Calculated properties

With r²SCAN, we obtain for CuPu3S6 [Cmc21, No. 36] a total DOS at the Fermi energy calculated with SOC of 1.00 per eV per atom.